First-principles data

| Compound | Space group | Case | Method | Remark | Formation energy [eV] |
|---|---|---|---|---|---|
| AlZnCa₄ | P4/mmm | neutral Al antisite on the Ca site (Al(Ca)) (4-fold site), 24-atom supercell, referenced to the pure elements | r²SCAN | - | -0.02 |
| Ga3AlPAs3 | Pmm2 | neutral P-on-Al antisite, 32-atom cell, from the pure elements | HSE | doubtful: it includes the strain energy of another functional's geometry | 3.45 |
| Pd₂P | P31m | neutral interstitial H atom (Hᵢ), P-rich environment, 27 atoms per supercell | HSE | doubtful: it includes the strain energy of another functional's geometry | 0.69 |
| Al₇Ni₅Ca | Imm2 | neutral Ni vacancy (V(Ni)) (next to 6 Al and 4 Ni), 26-atom supercell, referenced to the pure elements | GGA-PBEsol | - | 2.06 |
| Pt₂Ru | I4/mmm | neutral Ru antisite on the Pt site (Ru(Pt)), Ru-rich environment, 27 atoms per supercell | r2SCAN+SOC | - | -0.13 |
| AlCu₂Pt₄Ru | P4/mmm | neutral Al antisite on the Ru site (Al(Ru)), 32-atom supercell, referenced to the pure elements | GGA-PBEsol | - | -3.25 |
| Au3CuSn4 | P-3m1 | neutral Au vacancy (site 4 of 4), 48-atom cell, from the pure elements | DFT-LDA | doubtful: it includes the strain energy of another functional's geometry | 0.73 |
| CuAgCs₂O₄ | Amm2 | neutral Cs vacancy (V(Cs)) (6-fold site), 32-atom supercell, referenced to the pure elements | MACE-MPA-0 (machine-learned potential) | - | 2.99 |
| MnRhPt6 | I4/mmm | neutral Rh-on-Pt antisite (site 2 of 2), 32-atom cell, from the pure elements | PET-OMat-S (machine-learned potential) | - | 0.11 |
| MgY4Ga3 | P4/mmm | neutral Y-on-Ga antisite (site 1 of 3), 32-atom cell, from the pure elements | r2SCAN-L | doubtful: it includes the strain energy of another functional's geometry | 2.34 |
| ZnTlLiSe₂ | C2/m | neutral Zn antisite on the Tl site (Zn(Tl)), 30-atom supercell, referenced to the pure elements | SOGGA | doubtful: it includes the strain energy of another functional's geometry | 1.42 |
| NaSr2RuO6 | P21/c | neutral Sr-on-Na antisite, 40-atom cell, from the pure elements | HSE | doubtful: it includes the strain energy of another functional's geometry | -3.14 |
| KH₃Cu₂P₂O₈F₂ | C2/m | neutral native F interstitial (Fᵢ), 36-atom supercell, referenced to the pure elements | r²SCAN | - | -0.63 |
| Mo₅Ta₃ | I4mm | neutral Ta vacancy (V(Ta)) (next to 8 Mo and 6 Ta), Mo-rich environment, 32 atoms per supercell | revTPSS | doubtful: it includes the strain energy of another functional's geometry | 4.50 |
| GaCuPdIr | F4̄3m | neutral Ga vacancy (V(Ga)), 32-atom supercell, referenced to the pure elements | r²SCAN | - | 3.55 |
| Cr₄TaSc | F4̄3m | neutral Cr vacancy (V(Cr)), 24-atom supercell, referenced to the pure elements | mBEEF | - | 3.22 |
| HgMgTe₂ | P4̄m2 | neutral Mg vacancy (V(Mg)), 32-atom supercell, referenced to the pure elements | GGA-PBEsol | doubtful | 3.08 |
| TaNbW2Co12 | P3m1 | neutral W vacancy (site 1 of 2), 48-atom cell, from the pure elements | r²SCAN | doubtful: the cells may be in different spin or electronic states, so their differences needn't come from the stated change | 1.55 |
| SrCa3Rh | P-1 | neutral Rh vacancy, 30-atom cell, from the pure elements | HSE | doubtful: it includes the strain energy of another functional's geometry | 1.56 |
| CoRuY₂Si₂ | P4̄m2 | neutral Y vacancy (V(Y)), 24-atom supercell, referenced to the pure elements | HSE | doubtful: it includes the strain energy of another functional's geometry | 3.78 |
| AgGa6Sn | P4/mmm | neutral Ga-on-Ag antisite, 32-atom cell, from the pure elements | r2SCAN+rVV10 | doubtful | -0.14 |
| Hf-Zr-Al-Bi compound Hf3Zr3AlBi2 | P-62m | neutral Al-on-Bi antisite defect, 27-atom cell, from the pure elements | MACE-MPA-0 (machine-learned potential) | - | 0.13 |
| CaPb3 | Pm-3m | neutral Ca-on-Pb antisite, 32-atom cell, Ca-rich | rev-vdW-DF2 | - | -0.78 |
| PtTiZr₂Si₄ | Pm | neutral Zr vacancy (V(Zr)) (15-fold site), 32-atom supercell, referenced to the pure elements | SevenNet-l3i5 (machine-learned potential) | - | 3.22 |
| Ga₄V₂Mg | I4/mmm | neutral Ga vacancy (Vac(Ga)), 28-atom supercell, referenced to the pure elements | PET-OMAD-S (machine-learned potential) | - | 1.54 |
| YMg₅ | R32 | neutral Mg vacancy (V(Mg)) (next to 9 Mg and 3 Y), Mg-rich environment, 24 atoms per supercell | GGA-PBEsol | - | 1.19 |
| BiNa₂Cs | R3̄m | neutral Bi antisite on the Na site (Bi(Na)), 32-atom supercell, referenced to the pure elements | r²SCAN | - | 0.88 |
| Al₆As₅Sb | R3 | neutral Al vacancy (V(Al)) (site 4 of 4), 48-atom supercell, referenced to the pure elements | r²SCAN | - | 4.66 |
| GaRh₄LiO₈ | F4̄3m | neutral Ga antisite on the Li site (Ga(Li)), 56-atom supercell, referenced to the pure elements | HSE | doubtful: it includes the strain energy of another functional's geometry | 3.72 |
| alumina | P6₃/mmc | neutral Al vacancy (V(Al)) (6-fold site), Al-rich environment, 40 atoms per supercell | GGA-PBEsol | - | 11.47 |
| beta-lithium iron phosphate | - | neutral P antisite on the Li site (P(Li)), 28-atom supercell, referenced to the pure elements | r2SCAN+rVV10 | doubtful: it includes the strain energy of another functional's geometry | 7.44 |
| Ni₂SeS₃ | - | neutral Ni vacancy (V(Ni)) (next to 6 S) in a sheet, 36-atom supercell, referenced to the pure elements | HSE | - | 2.96 |